Simulation summary

| formula | symmetry | functional | remark | result |
|---|---|---|---|---|
| CoSb2Y | P4/nmm, tetragonal | v2-sregTM | - | density of states within about 0.2 eV of the Fermi energy 0.530 states/eV per atom; spin polarisation near the Fermi level -2.53 %; largest local magnetic moment (spin contribution) 0.997 Bohr magnetons |
| CuGa4Rh3 | I4/mmm, tetragonal | HSE06 hybrid DFT | doubtful: it includes the strain energy of another functional's geometry | formation energy -0.7 eV atom⁻¹ |
| InMg3Pd | C2/m, monoclinic | DFT-LDA | doubtful: it includes the strain energy of another functional's geometry | formation energy -0.4 eV atom⁻¹ |
| MnCo2Al | P4/mmm | GGA-PBEsol | - | density of states within about 0.4 eV of the Fermi energy 0.617 states/eV per atom; spin polarisation near the Fermi level 61.29 %; largest local magnetic moment (spin contribution) 2.691 Bohr magnetons |